First-principles data

At the r2SCAN level, CdAs$_2$ in I4$_1$22 ((110) plane strained biaxially by +2%) shows a calculated smallest valence-to-conduction band gap at the same k-point of 1.086 eV.
At the HSE06 level, Sr$_2$Zn$_2$As$_3$ in C2/m shows a calculated smallest valence-to-conduction band gap at the same k-point of 0.743 eV.
At the HSE06+D3 level, C$_6$H$_6$N$_4$O$_2$ in P-1 ((001) plane strained biaxially by -1.5%) shows a calculated smallest valence-to-conduction band gap at the same k-point of 4.017 eV, a strain energy E$_s$ of 0.617 meV per atom and an average in-plane normal stress (+ tensile, − compressive) of -0.449 GPa.
According to HSE06, BaSrAgBi in F-43m (+2% biaxial (111) strain at constant perpendicular cell length) has a calculated smallest valence-to-conduction band gap at the same k-point of 0.532 eV, a strain energy E$_s$ of 5.343 meV per atom and an average in-plane normal stress (+ tensile, − compressive) of 1.248 GPa.
At the HSE06+D3(BJ) level, TiP$_2$O$_6$F$_2$ in P-3 shows a calculated smallest valence-to-conduction band gap at the same k-point of 4.947 eV.
According to evGW0@r²SCAN, Pb2YSbO6 in Fm-3m (on the lattice of Ba2YSbO6) has a calculated smallest valence-to-conduction band gap at the same k-point of 2.683 eV and a median energy of optical transitions of 6.090 eV.
According to HSE06, Cs2UO2Cl4 in C2/m (+3% biaxial strain in the (010) plane) has a calculated smallest valence-to-conduction band gap at the same k-point of 4.266 eV.
At the RS-DDH level, KInS$_2$ in Pccn (at the lattice parameters of AgInS$_2$) (remark: doubtful: a control may not isolate what it is meant to, or may not be quite as described) shows a calculated smallest valence-to-conduction band gap at the same k-point of 2.874 eV and a median energy of optical transitions of 7.197 eV.